Computed values

formula  symmetry  case  theory  result
cubic Ba2SbVO6  Fm-3m  -  DFT (PBEsol)  density of states within about 0.2 eV of the Fermi level 0.562 states/eV per atom; spin polarisation near the Fermi level 99.20 %; largest spin moment on one atom 1.782 μB
tetragonal CrTiSr2O6  P4/mmm  biaxially strained by -1.5% in the (001) plane  DFT (PBE)  density of states within about 0.2 eV of the Fermi level 0.292 states/eV per atom; spin polarisation near the Fermi level 98.83 %; largest spin moment on one atom 1.844 μB; energy relative to the unstrained cell 5.901 meV/atom; mean in-plane stress, positive in tension -5.436 GPa
HfMoPb2S4  P-6m2  +3% uniaxial strain along [1-100]  optB88-vdW  density of states within about 0.2 eV of the Fermi level 0.635 states/eV per atom; energy relative to the unstrained cell 6.681 meV/atom; uniaxial stress, positive in tension 2.921 GPa
tetragonal ZrNbO4  P4/mmm  uniaxial [110] strain of +2.4%  DFT (LDA)  density of states within about 0.2 eV of the Fermi level 0.701 states/eV per atom